r²SCAN gives CoRh₂Se₄ (No. 12) a number of electrons in occupied 3d states per Co atom of 7.6, a DOS-weighted average of E − E_F over occupied Co 3d states of -2.90 eV, a number of electrons in occupied 4d states per Rh atom of 8.0, a DOS-weighted average of E − E_F over occupied Rh 4d states of -2.98 eV, a number of electrons in occupied 4p states per Se atom of 4.4 and a DOS-weighted average of E − E_F over occupied Se 4p states of -4.02 eV.
r2SCAN+U predicts that Cs2Mn(AsO4)(CO3) (P21/m) has a number of electrons in occupied 4s states per As atom of 0.5, a barycentre of the filled part of the As 4s band referenced to the valence band edge E_v of -8.13 eV, a number of electrons in occupied 4p states per As atom of 1.2, a barycentre of the filled part of the As 4p band referenced to the valence band edge E_v of -4.14 eV, a number of electrons in occupied 2p states per O atom of 4.9 and a barycentre of the filled part of the O 2p band referenced to the valence band edge E_v of -2.62 eV.
r²SCAN predicts that HfZrGa (No. 69) has a number of electrons in occupied 4p states per Ga atom of 2.5 and a DOS-weighted average of E − E_F over occupied Ga 4p states of -2.22 eV.
r²SCAN gives ScCoAl (No. 38) a number of electrons in occupied 3d states per Sc atom of 1.9, a DOS-weighted average of E − E_F over occupied Sc 3d states of -1.84 eV, a number of electrons in occupied 3d states per Co atom of 7.8, a DOS-weighted average of E − E_F over occupied Co 3d states of -2.27 eV, a number of electrons in occupied 3p states per Al atom of 2.6 and a DOS-weighted average of E − E_F over occupied Al 3p states of -3.06 eV.
r2SCAN+rVV10 predicts that InSnCl3 (R-3) has a number of electrons in occupied 5s states per In atom of 1.8, a barycentre of the filled part of the In 5s band referenced to the valence band edge E_v of -2.19 eV, a number of electrons in occupied 5p states per In atom of 0.9, a number of electrons in occupied 5s states per Sn atom of 1.9, a barycentre of the filled part of the Sn 5s band referenced to the valence band edge E_v of -4.98 eV and a number of electrons in occupied 5p states per Sn atom of 1.4.
r²SCAN predicts that Ti₄MoC₅ (No. 166) has a number of electrons in occupied 3d states per Ti atom of 2.7, a DOS-weighted average of E − E_F over occupied Ti 3d states of -3.57 eV, a number of electrons in occupied 4d states per Mo atom of 4.9, a number of electrons in occupied 2p states per C atom of 3.3 and a DOS-weighted average of E − E_F over occupied C 2p states of -3.72 eV.
r²SCAN predicts that Li2BeH4 (I-42m) has a number of electrons in occupied 1s states per H atom of 1.2 and a barycentre of the filled part of the H 1s band referenced to the valence band edge E_v of -2.18 eV.
r2SCAN+U+rVV10 gives TlNiVBr₆ (No. 5) a number of electrons in occupied 6s states per Tl atom of 2.0, a barycentre of the filled part of the Tl 6s band referenced to the valence band edge E_v of -3.46 eV, a number of electrons in occupied 6p states per Tl atom of 0.8, a number of electrons in occupied 3d states per Ni atom of 8.3, a barycentre of the filled part of the Ni 3d band referenced to the valence band edge E_v of -3.59 eV and a number of electrons in occupied 3d states per V atom of 3.4.
r2SCAN+U gives ZnCoGe2O6 (P-1) a number of electrons in occupied 3d states per Zn atom of 9.9, a barycentre of the filled part of the Zn 3d band referenced to the valence band edge E_v of -4.75 eV, a number of electrons in occupied 3d states per Co atom of 7.2, a barycentre of the filled part of the Co 3d band referenced to the valence band edge E_v of -2.23 eV, a number of electrons in occupied 4s states per Ge atom of 0.5 and a barycentre of the filled part of the Ge 4s band referenced to the valence band edge E_v of -8.30 eV.
r2SCAN+rVV10 gives defect chalcopyrite HgGa2Te4 (I-4) a number of electrons in occupied 5d states per Hg atom of 10, a barycentre of the filled part of the Hg 5d band referenced to the valence band edge E_v of -6.90 eV, a number of electrons in occupied 4s states per Ga atom of 1.2, a barycentre of the filled part of the Ga 4s band referenced to the valence band edge E_v of -7.01 eV, a number of electrons in occupied 4p states per Ga atom of 1.9 and a number of electrons in occupied 5s states per Te atom of 1.7.
r²SCAN gives Mg5Pd4Ga (P4/mmm) a number of electrons in occupied 4d states per Pd atom of 9.7, a DOS-weighted average of E − E_F over occupied Pd 4d states of -3.25 eV, a number of electrons in occupied 4s states per Ga atom of 1.6, a DOS-weighted average of E − E_F over occupied Ga 4s states of -6.04 eV, a number of electrons in occupied 4p states per Ga atom of 2.8 and a DOS-weighted average of E − E_F over occupied Ga 4p states of -3.03 eV.
r2SCAN+U predicts that Mg₈Mn₃O₁₁ (No. 166) has a number of electrons in occupied 3d states per Mn atom of 5.2, a barycentre of the filled part of the Mn 3d band referenced to the valence band edge E_v of -2.60 eV, a number of electrons in occupied 2p states per O atom of 5.5 and a barycentre of the filled part of the O 2p band referenced to the valence band edge E_v of -3.51 eV.